compound  space group  method  result  experimental value
Pd4Te  Fdd2, No. 43  r²SCAN  ρ 11.09 g/cm³; energy above the convex hull of competing phases 49 meV/atom; E_coh 3.92 eV per atom; total DOS at the Fermi energy 0.65 per eV per atom  Pd4Te (primitive cubic): density 11.4 g/cm³ (pycnometry)
FeNi2Ge2As  Pnma, No. 62  r²SCAN  ρ 7.98 g/cm³; E_coh 4.28 eV per atom; total DOS at the Fermi energy 0.386 per eV per atom  -
Ti2Zn3Si  Pbam, No. 55  r²SCAN  ρ 6.12 g/cm³; energy above the convex hull of competing phases 83 meV/atom; E_coh 3.42 eV per atom; total DOS at the Fermi energy 0.47 per eV per atom  -
Zn3FeO4  P-4m2  r2SCAN+U  ρ 5.48 g/cm³; energy above the convex hull of competing phases 30 meV/atom  -
NbFeC  P4/nmm, No. 129  r²SCAN  ρ 7.56 g/cm³; energy above the convex hull of competing phases 30 meV/atom; E_coh 6.64 eV per atom; total DOS at the Fermi energy 0.20 per eV per atom  -
BiGaO2(CO3)  Pnma  r2SCAN+rVV10  ρ 5.92 g/cm³; energy above the convex hull of competing phases 119 meV/atom; E_coh 5.01 eV per atom  -
CuAlSn2  I4/mmm, No. 139  r²SCAN  ρ 6.49 g/cm³; energy above the convex hull of competing phases 210 meV/atom; E_coh 3.41 eV per atom; total DOS at the Fermi energy 0.35 per eV per atom  -
Cu2RuO4  P-1  r²SCAN  ρ 6.79 g/cm³; energy above the convex hull of competing phases 51 meV/atom; E_coh 4.54 eV per atom; total DOS at the Fermi energy 0.17 per eV per atom  -
Hf2Mo2N  P4/mmm, No. 123  r²SCAN  ρ 12.43 g/cm³; energy above the convex hull of competing phases 49 meV/atom; E_coh 6.58 eV per atom; total DOS at the Fermi energy 0.49 per eV per atom  -
Zn2GaO3(NO3)  P-1, No. 2  r2SCAN+rVV10  ρ 4.58 g/cm³; E_coh 4.10 eV per atom  -
Mn3Ni2Be20Al5  I-4m2  r²SCAN  ρ 3.58 g/cm³; energy above the convex hull of competing phases -17 meV/atom; E_coh 4.01 eV per atom; total DOS at the Fermi energy 0.28 per eV per atom  -
Cu2C3S3  P-1  r²SCAN  ρ 3.65 g/cm³; energy above the convex hull of competing phases 177 meV/atom; E_coh 4.91 eV per atom; total DOS at the Fermi energy 0.14 per eV per atom  -
MgIrAs2Se6  P21/m  r2SCAN+rVV10  ρ 6.33 g/cm³; energy above the convex hull of competing phases 74 meV/atom; E_coh 3.62 eV per atom; total DOS at the Fermi energy 0.09 per eV per atom  -
Cu2NiWO5  P-1, No. 2  r2SCAN+U  ρ 7.21 g/cm³; energy above the convex hull of competing phases 59 meV/atom  -
GaReI6  P-1  r2SCAN+rVV10  ρ 5.25 g/cm³; energy above the convex hull of competing phases 69 meV/atom; E_coh 2.71 eV per atom  -
BiCu3SnS4  Cm  r2SCAN+rVV10  ρ 5.74 g/cm³; energy above the convex hull of competing phases 29 meV/atom; E_coh 3.77 eV per atom; total DOS at the Fermi energy 0.46 per eV per atom  -